Simulation summary

[transition-state theory on rev-vdW-DF2//r²SCAN+rVV10] amorphous HfO2 surface with an OH density of 6.7 nm⁻², tetrakis(dimethylamido)hafnium adsorbed on a full inhibitor layer of (dimethylamino)dimethyl(3,3,3-trifluoropropyl)silane (bound by SiMe2(C2H4CF3)(NMe2) + H* → SiC5H10F3* + C2H7N; 1.7 per nm²), 1.19 nm² surface unit cell, gas-phase pressure of 10 Pa (remark: not checked against measurements; one patch of a glass that a learned potential made; with estimated vibrations): log10 of the equilibrium fractional coverage by the intact molecule, ignoring reactions (250 °C) = -9.8